Ca2LiNaCl6 (R3, #146), (1+1) SL; hybrid DFT (HSE06); average electron effective mass 0.42 m0
In4P2AsSb (I-4, #82); TASK; average electron effective mass 0.06 m0
Mg4Cd2S2Te3Se (Cm, #8); GLLB-SC; average electron effective mass 0.20 m0
CdSiN2 (I-42d); DFT-PBEsol; average electron effective mass 0.30 m0
AgYTe2 (P-3m1, #164); DFT (LDA); average electron effective mass 0.48 m0
CdKTlO2 (I4mm, #107); DFT (r2SCAN) (remark: doubtful); average electron effective mass 1.87 m0
MgZnC (P3m1), 3 + 3 superlattice; mTASK; average electron effective mass 0.07 m0
Ru3Ti2Sb2 (R3m, #160); BLYP; average electron effective mass 0.68 m0
GaAlIn2Se6 (R3m, #160), (2+2) SL; rev-vdW-DF2; average electron effective mass 0.11 m0
wurtzite-derived Zn2SbN3 (Cmc21); TASK; average electron effective mass 0.13 m0
Al2SeS (Cmmm, #65), (1+1) SL; DFT (r2SCAN); average electron effective mass 0.46 m0
ZnCdCa2Se4 (Pmm2, #25); SOGGA; average electron effective mass 0.19 m0
K6OSeS (P3m1), 1 + 1 superlattice; DFT (r2SCAN); average electron effective mass 0.36 m0
Rb2CuAuC4 (P4/mmm), 1 + 1 superlattice; PBEsol+D3; average electron effective mass 0.42 m0
LaAlTeSe (Pm), 1 + 1 superlattice; DFT-PBEsol; average electron effective mass 0.37 m0
Ga2ZnSe2S2 (P-42m, #111), (2+2) SL; HLE17; average electron effective mass 0.23 m0